Simulation summary

DFT (r2SCAN) predicts that In6Ag6Sr [Immm] has an interband ε2 (3 eV) of 9.2 and an interband ε2 (5 eV) of 3.1. DFT (r2SCAN) gives NiAuBi [F-43m] an interband ε2 (0.5 eV) of 38, an interband ε2 (0.75 eV) of 45, an interband ε2 (1 eV) of 25, an interband ε2 (1.25 eV) of 22, an interband ε2 (1.5 eV) of 26 and an interband ε2 (2 eV) of 28. DFT (r2SCAN) gives SnGaZn2Rh4 [P4/mmm] an interband ε2 (3 eV) of 12 and an interband ε2 (5 eV) of 4.1. DFT (r2SCAN) predicts that CuGaAl2 [Cmcm] has an interband ε2 (3 eV) of 12 and an interband ε2 (5 eV) of 3.9. DFT (r2SCAN) predicts that SnAu4Sr5 [P4/mmm] has an interband ε2 (3 eV) of 6.3 and an interband ε2 (5 eV) of 4.3. DFT (r2SCAN) predicts that AlAu4Y2Ca [R-3m] has an interband ε2 (0.5 eV) of 71, an interband ε2 (0.75 eV) of 60, an interband ε2 (1 eV) of 49, an interband ε2 (1.25 eV) of 37, an interband ε2 (1.5 eV) of 23 and an interband ε2 (2 eV) of 16. r²SCAN+rVV10 predicts that BaCu2AlSe4 [I222] has an interband ε2 (3 eV) of 1.8 and an interband ε2 (5 eV) of 6.6. DFT (r2SCAN) predicts that V4SiC3 [P63/mmc] has an interband ε2 (0.5 eV) of 26, an interband ε2 (0.75 eV) of 38, an interband ε2 (1 eV) of 61, an interband ε2 (1.25 eV) of 43, an interband ε2 (1.5 eV) of 28 and an interband ε2 (2 eV) of 17.